DFT (PBEsol) predicts that the (100) surface of RbKCaH4 (rubidium potassium calcium hydride) (space group I4mm) (d_slab = 11.0 Å) has a surface energy of 0.29 J/m2.
vdW-DF3-opt1 predicts that intermetallic Ca6CuPd2Au3 (space group Cmmm) has a volume of 21.8 Å³/atom.
r2SCAN meta-GGA predicts that intermetallic Fe8Ir (space group I4/mmm) has a magnetic moment of 2.50 μB/atom.
r2SCAN+rVV10 gives Ni4In2SnBi5 (space group P-42m) a density of states within about 0.4 eV of the Fermi level of 0.510 states/eV per atom and an energy of mixing from Ni2InSn3 and Ni2InBi3 in the P42/mcm structure of 23.26 meV/atom.
DFT (PBEsol) predicts that the (11-20) surface of intermetallic Ir2Co5 (space group R-3m) (d_slab = 3.9 Å) has a mean distance to the nearest neighbour of 2.343 Å, a distance between the film's outermost nuclei of 2.471 Å and a shortest distance between two atoms of 2.218 Å.
MACE-MPA-0 (machine-learned potential) predicts that CaPbTe2 (space group P4/mmm) has an elastic constant C44 of 15.89 GPa, a Poisson's ratio (Hill average) of 0.256, a longitudinal speed of sound in a polycrystal of 3.284 km/s, a transverse speed of sound in a polycrystal of 1.880 km/s and an elastic Debye temperature of 191.2 K.
r2SCAN+SOC predicts that a neutral Mg vacancy (next to 4 Ga and 8 Mg) in Mg5In2Ga (space group C2/m) (32-atom cell, from the pure elements) (remark: doubtful: it includes the strain energy of another functional's geometry) has a formation energy of 0.42 eV.
DFT (PBEsol) gives Ca2NiWO6 (calcium nickel tungsten oxide) (space group P21/c) a magnetic moment of 0.20 μB/atom.